First-principles data

Q: What does DFT (PBE) give for CuCa2SbO4 (#123)?
A: The ΔE_f is -1.65 eV per atom.

Task: estimate the WC result for VW2Si3 (#8).
Answer: density of electronic states g(E) within roughly 0.2 eV on either side of the Fermi level 0.523 states/eV per atom

Q: What does MACE-MPA-0 (machine-learned potential) give for Sr2HfZrO6 (P21/c) (+2.4% biaxial strain in the (001) plane)?
A: The strain energy is 13.94 meV atom⁻¹ and the mean in-plane stress (negative in compression) is 6.337 GPa.

Task: estimate the DFT (PBEsol) result for ordered Si0.5Ge0.5 (#156) (biaxially strained by +1.6% in the (0001) plane).
Answer: frequency of the lowest Γ-point optical mode (negative values denote imaginary frequencies) 53.36 cm^-1

Q: What does MACE-MPA-0 (machine-learned potential) give for O3-type CrNaS2 (biaxially strained by -1% in the (0001) plane)?
A: The frequency of the lowest Γ-point optical mode (negative values denote imaginary frequencies) is 137.9 cm^-1.

Task: estimate the DFT-LDA result for InScY2N4 (#10).
Answer: hole conductivity effective mass (directional harmonic mean) 0.387 m₀

Task: estimate the DFT (r2SCAN) result for ZnHg2CdTe4 (#25) (+1.2% uniaxial deformation along [001]).
Answer: strain energy 0.441 meV atom⁻¹ and uniaxial stress σ (positive in tension) 0.332 GPa

Q: What does DFT-LDA give for CuAu-I ordered GaInAs2 (P-4m2) (at 1.5 GPa)?
A: The V/N is 24.3 A^3/atom.